When Li migration by the vacancy mechanism in NiAl (space group Pm-3m) (on Al's site, paired with a vacancy of Al, rich limits set by the pure elements or spontaneous vacancies, ignoring other compounds) is calculated with DFT (r2SCAN) (remark: this method missed its lab check; an upper bound; diffusion in real samples may be far faster), the activation energy of diffusion with equilibrium vacancies (Ni-rich) is 3.12 eV and the activation energy of diffusion with equilibrium vacancies (Al-rich) is 4.17 eV. We ran transition-state theory on r²SCAN+rVV10 on Mo(CO)6 adsorbed on a full inhibitor layer of benzenethiol (bound by PhSH → C6H5* + S* + ½ H2; 2.0 per nm²) on bare W(110) slab (1.48 nm² supercell) (remark: not checked against measurements; with estimated vibrations) and found that its log10 of the rate constant of molecular desorption in s⁻¹ (150 °C) is 12.0. When a Ga atom (bonded to 4 O; 2.58 Å from the defect) at interstitial H (charge +1; as a hydroxyl; nearest metals In at 2.3 Å, Ga at 2.4 Å, In at 2.5 Å, Ga at 2.6 Å and Ga at 2.9 Å) in non-crystalline InGaZnO4 is calculated with DFT (r2SCAN) (remark: not checked against measurements; a learned potential made the glass; without the cell's charged background, about 0.2 eV higher per unit of positive charge; with the core hole its sign may differ), the initial-state Ga 1s binding-energy shift (relative to its element's mean in the defect-free film) is 0.26 eV and the initial-state Ga 1s binding-energy shift (relative to the same atom without the defect) is 0.18 eV. When Mo(C2H4)F5 adsorbed on Mo(110) is calculated with rev-vdW-DF2 (remark: some starts fell apart, so it may be short-lived), the net Bader charge on the adsorbate is -1.99 e, the work function change on adsorption (one adsorbate per 1.12 nm²) is 0.75 eV and the highest harmonic wavenumber of the adsorbate is 2937 cm-1. When a freestanding ZnO thin film with (0001) orientation and 4 cation layers derived from the wurtzite structure (P63mc) (2×2 cell, with 1 × (O²⁻ added on the positive face and O²⁻ taken off on the negative face) per 36 Å² cell) is calculated with r²SCAN+rVV10 (remark: not checked against measurements; the k-mesh can miss a band edge), the electron affinity (from the bulk band edge, polarization's positive face) is 5.55 eV and the electron affinity (from the bulk band edge, polarization's negative face) is 5.59 eV. We ran PBE0-D3(BJ)//ωB97X-D3(BJ) on gaseous SiHI (name: iodosilylene) and found that its vertical ionization energy is 8.85 eV and its adiabatic ionization energy is 8.64 eV. We ran hybrid DFT (HSE06) on wurtzite AlN with B on 20.8% of the cation sites (stress-free, one quasi-random Al38B10N48 cell, single domain) (remark: not checked against measurements) and found that its elastic constant C11 is 449 GPa, its elastic constant C12 is 152 GPa, its elastic constant C13 is 125 GPa, its elastic constant C33 is 416 GPa and its elastic constant C44 is 138 GPa. When the transition state in the aqueous cleavage of the Ge-H bond of GeH(GeH3)2-H (a cluster model of germanium) by HF with HCl (3 further explicit waters, etchant at 1 mol/L, its parts already together, direct path with no adduct; at this point: Ge-F forms, Ge-H breaks and 3 H transfers) is calculated with ωB97M-V/SMD//B3LYP-D4, the Ge-H Wiberg bond order (bond to the leaving group) is 0.40, the intrinsic atomic orbital charge on the central Ge is 0.36 e, the intrinsic atomic orbital charge on the leaving H is -0.12 e and the Ge-F Wiberg bond order (forming bond) is 0.18. When the reaction Ru(EtCp)2 → C14H17Ru* + H* (by C-H scission; Ru(EtCp)2 = bis(ethylcyclopentadienyl)ruthenium) at a full inhibitor layer of ethanol (bound by EtOH → C2H5O* + ½ H2; 5.4 per nm²) on bare Co(0001) slab (1.47 nm² supercell) is calculated with r²SCAN+rVV10 (remark: not checked against measurements; a product has no bond to the surface, and might desorb; the inhibitors move aside, over an unknown barrier), the reaction energy (from the separated reactants to the adsorbed products) is 1.49 eV. When an isolated pair of neutral Mg and Br atoms (lowest electronic state found, relative to the separate atoms) is calculated with scalar-relativistic Hartree-Fock (remark: not checked against measurements), the interaction energy (0.5 Å apart) is 872.9 eV, the interaction energy (0.7 Å apart) is 298.4 eV, the interaction energy (0.8 Å apart) is 180.9 eV, the interaction energy (0.9 Å apart) is 115.6 eV, the interaction energy (1 Å apart) is 77.44 eV and the interaction energy (1.1 Å apart) is 53.54 eV. When the reaction [C5H13O2Si]* + Ru(tmm)(CO)3 → [C5H13O2Si]Ru(tmm)(CO)2* + CO (Ru(tmm)(CO)3 = tricarbonyl(trimethylenemethane)ruthenium) at a full inhibitor layer of trimethoxy(propyl)silane (bound by Si(nPr)(OMe)3 + H* → SiC5H13O2* + CH4O; 2.5 per nm²), less one molecule per cell, on a-HfO2 (6.7 OH/nm²) (supercell area 1.19 nm², p_gas = 10 Pa) is calculated with transition-state theory on optB88-vdW//r²SCAN+rVV10 (remark: not checked against measurements; an unconfirmed saddle; one patch of a glass that a learned potential made; with estimated vibrations), the log10 of the rate constant of the reaction from the adsorbed state in s⁻¹ (250 °C) is -4.9. We ran DFT (r2SCAN) on B on C's site next to P on Si's site in 4H-SiC (space group P63mc) (in its lowest form at each charge) (remark: not checked against measurements) and found that its transition level above valence band (+1/0) is 0.01 eV, its pressure coefficient of the transition level's height above the valence band (+1/0) is 0 meV/GPa and its pressure coefficient of the transition level's depth below the conduction band (+1/0) is 2 meV/GPa. We ran PBEsol (partly with r²SCAN force constants) + T-matrix and Boltzmann transport on Al_Si in zinc-blende GeSi (ordered model, q = -1, n_def = 1×10²⁰ cm⁻³, without phonon-carrier scattering) (remark: the same calculation in r2SCAN missed its lab check on dopants that give free carriers; the change in the bonds probably reaches beyond the atoms calculated; the real, disordered material conducts heat much less well) and found that its reduction of the lattice thermal conductivity at 300 K is 25 % and its added thermal resistivity at 300 K is 3.1 m K/kW. When CH2NCH on Hf/N-terminated HfN(100) is calculated with RPBE//rev-vdW-DF2 (remark: the same calculation in rev-vdW-DF2 missed its lab check; the program warned about an electronic state), the formation energy (against CH4(g), NH3(g) and H2(g)) is 3.48 eV. We ran HSE06 on r²SCAN geometries on a Zn atom (neighbours O at 1.89, 1.89 and 1.92 Å; H at 1.77 Å; nearest metal Zn at 2.79 Å; 1.77 Å from the defect) at interstitial H (charge 0; as H on metal; nearest metals Zn at 1.8 Å, Zn at 1.8 Å, Zn at 1.8 Å, In at 2.9 Å and Zn at 3.3 Å) in amorphous In-Ga-Zn oxide (In:Ga:Zn = 5:1:6) (remark: a learned potential made the glass; the structure isn't a minimum in HSE06; the isotropic part lacks core polarization; this form is never the stable one in HSE06) and found that its isotropic ⁶⁷Zn hyperfine coupling is -34.9 MHz, its principal ⁶⁷Zn hyperfine value (smallest in size) is -22.0 MHz, its principal ⁶⁷Zn hyperfine value (middle in size) is -36.1 MHz and its principal ⁶⁷Zn hyperfine value (largest in size) is -46.6 MHz. We ran rev-vdW-DF2//r²SCAN+rVV10 on the reaction SiH4(g) → SiH3* + H* (dissociative adsorption; SiH3 goes to the N atom and H to the Ga atom) at two bonded surface atoms (bare Ga and bare N) on clean (10-10) face of GaN (1.32 nm² surface cell) (remark: not checked against measurements) and found that its adsorption energy before reaction (negative if bound) is -0.41 eV and its reaction energy (from the separated reactants to the product) is -2.28 eV. When Ru_B in hexagonal boron nitride (μi = μi(pure element) for every species) is calculated with rev-vdW-DF2 with HSE06 band edges (remark: not converged with the cell's size; not checked against measurements), the formation energy with Fermi level in mid gap is 7.73 eV and the most stable charge with Fermi level in mid gap is 0.00 e. When 1-hexene adsorbed on bare Ru(0001) slab (1.01 nm² supercell) is calculated with transition-state theory on optB88-vdW//r²SCAN+rVV10 (remark: not checked against measurements), the Arrhenius activation energy of molecular desorption (250 °C) is 1.71 eV, the log10 of the rate constant of molecular desorption in s⁻¹ (150 °C) is -1.1, the log10 of the rate constant of molecular desorption in s⁻¹ (250 °C) is 2.8, the log10 of the rate constant of molecular desorption in s⁻¹ (350 °C) is 5.4 and the log10 of the rate constant of molecular desorption in s⁻¹ (450 °C) is 7.3. We ran DFT (r2SCAN) on charge-compensated Y/Ge co-doped polar orthorhombic Hf0.5Zr0.5O2 (Pca2_1) with Y on 6.25% and Ge on 3.12% of cation sites and vacancies on 1.56% of O sites (fully relaxed at zero stress, one Zr15Hf14Y2GeO63 special quasirandom structure, uniform switching path that exchanges the polar and spacer layers) (remark: the same calculation in r2SCAN+rVV10 missed its lab check; real films switch at far lower fields) and found that its intrinsic coercive field from the path's steepest slope (forward) is 8.0 MV/cm and its intrinsic coercive field from the path's steepest slope (backward) is 5.6 MV/cm. We ran scalar-relativistic MP2 on a two-atom system of uncharged Be and Hf in free space (lowest electronic state found, unrestricted calculation) (remark: unlike r2SCAN's) and found that its net number of unpaired spins (0.25 Å apart) is 2, its net number of unpaired spins (0.3 Å apart) is 0.00, its net number of unpaired spins (2 Å apart) is 4 and its net number of unpaired spins (2.2 Å apart) is 4. When SH substituting for Te in freestanding monolayer 2H-MoTe2 is calculated with hybrid DFT (HSE06) (remark: a lower bound, as the guest's own compounds aren't counted; not checked against measurements), the formation energy when neutral (Mo-rich, with S from α-S and H from H2 gas) is -0.62 eV and the formation energy when neutral (Te-rich, with S from α-S and H from H2 gas) is -0.12 eV. We ran r²SCAN+rVV10//PBE0-D3(BJ) on the gas-phase reaction vtms → Si(CH2)(CH3)2 + C2H4 (vtms: vinyltrimethylsilane, SiC5H12) (remark: not checked against measurements) and found that its reaction enthalpy at 298 K is 222.1 kJ/mol. When the reaction H(g) + H* → H2(g) (abstraction by a radical) at a surface In atom on InN(0001):H (three-quarters of the surface atoms H-terminated, A = 1.30 nm² per cell) is calculated with HSE06-D3(BJ)//r²SCAN+rVV10 (remark: r2SCAN+rVV10 missed its lab check on barriers; no saddle was found), the overall barrier (largest rise from any state to a later one, desorption included) is 0.18 eV. When an O atom (bonded to 2 In and 1 Ga; 2.75 Å from the defect) at an O vacancy holding one H (charge -1; as H on metal; the missing O was bonded to 2 In and 1 Ga; nearest metals In at 1.4 Å, In at 1.8 Å, Ga at 2.3 Å, Zn at 3.4 Å and Zn at 3.4 Å) in amorphous In-Ga-Zn oxide (In:Ga:Zn = 1:3:2) is calculated with LAK on r²SCAN geometries (remark: such values missed their lab check; a learned potential made the glass; metals trap two of the electrons, and in HSE06 such forms are almost never as stable as charge +1), the quadrupole coupling C_Q of ¹⁷O is 3.27 MHz. When the gas-phase reaction Pt(CH2CHCH2)2 → Pt + CH2CHCH2CH2CHCH2 is calculated with rev-vdW-DF2//PBE0-D3(BJ) (remark: not checked against measurements; spin-orbit coupling is treated only roughly; a ground state's spin is unsure), the reaction enthalpy at 298 K is 391.4 kJ/mol. We ran DFT (r2SCAN) on Ru_Ca in CaF2 (calcium fluoride) (space group Fm-3m, No. 225) (remark: this charge state isn't settled) and found that its distance from the Ru atom to its nearest neighbour, F (charge +4) is 1.93 Å, its displacement of the Ru atom from the lattice site (charge +4) is 0.02 Å, its distance from the Ru atom to its nearest neighbour, F (charge +3) is 2.01 Å, its displacement of the Ru atom from the lattice site (charge +3) is 0.00 Å, its distance from the Ru atom to its nearest neighbour, F (charge +2) is 2.06 Å and its displacement of the Ru atom from the lattice site (charge +2) is 0.00 Å. When copper on a platinum site at a coherent twin boundary (CTB) on (111) in Pt (platinum) (space group Fm-3m, No. 225) is calculated with DFT (r2SCAN) (remark: this method missed its lab check), the change in the fault energy per 1% of sites (estimated for a dilute random solution) is -1.2 mJ/m². When O vacancy in the vicinity of the a-In3GaZn2O8/a-HfO2 interface (2.9 Å deep in the a-In3GaZn2O8 layer measured from interface 1, bonded to 2 Ga and 2 In) is calculated with TASK (remark: one site in one model; one charge is only metastable; the glass itself may hold the carrier; includes a wider rearrangement of the stack; not converged with the cell's size; a charge may be bound only by the small cell; a lower structure may be missing; the same calculation in HSE06 missed its lab check), the transition level above valence band of amorphous In3GaZn2O8 (+2/+1) is 2.46 eV. When (0001)-oriented wurtzite AlN between shorted (111)-oriented tantalum electrodes (8 cation planes thick, bcc Ta strained to fit the film, abrupt single-domain model, planes counted from the interface that the polarization points away from) is calculated with r²SCAN+rVV10 (remark: not checked against measurements; an electrode reconstructed), the density of states at the Fermi level in cation plane 1 is 0.0060 per eV per cation, the density of states at the Fermi level in cation plane 2 is 0.00072 per eV per cation, the density of states at the Fermi level in cation plane 3 is 7.2e-05 per eV per cation, the density of states at the Fermi level in cation plane 4 is 1.3e-05 per eV per cation, the density of states at the Fermi level in cation plane 5 is 7.7e-05 per eV per cation and the density of states at the Fermi level in cation plane 6 is 0.00047 per eV per cation. When TiHNF* → TiHN* + F* on N/Ti-terminated TiN(100) is calculated with rev-vdW-DF2 (remark: this method puts whole depositions too far uphill), the reaction energy (each species adsorbed separately) is 1.18 eV. When missing oxygen atom in amorphous In-Ga-Zn oxide with In, Ga and Zn in the atomic ratio 2:1:2 (N = 161 atoms, sample 7) is calculated with HSE06 + transition-state theory with r²SCAN prefactors (remark: a learned potential made the glass; not checked against measurements; the highest saddle's energy is only estimated), the log10 of the defect's diffusivity in cm²/s (at 100 °C, Fermi level at the conduction band minimum, with trapping at charge 0) is -19.0, the log10 of the defect's diffusivity in cm²/s (at 200 °C, Fermi level at the conduction band minimum, with trapping at charge 0) is -15.1, the log10 of the defect's diffusivity in cm²/s (at 300 °C, Fermi level at the conduction band minimum, with trapping at charge 0) is -12.6 and the log10 of the defect's diffusivity in cm²/s (at 400 °C, Fermi level at the conduction band minimum, with trapping at charge 0) is -10.9. We ran DFT (r2SCAN) on an O atom (bonded to 1 In and 2 Ga; 3.12 Å from the defect) at interstitial H (charge +1; as a hydroxyl; nearest metals Ga at 2.5 Å, Zn at 2.5 Å, In at 3.0 Å, Ga at 3.4 Å and In at 3.4 Å) in In-Ga-Zn oxide (amorphous, 1:4:1 metal atomic ratio) (remark: not checked against measurements; a learned potential made the glass; without the cell's charged background, about 0.2 eV higher per unit of positive charge; with the core hole its sign may differ) and found that its initial-state O 1s binding-energy shift (relative to its element's mean in the defect-free film) is 0.36 eV and its initial-state O 1s binding-energy shift (relative to the same atom without the defect) is 0.10 eV.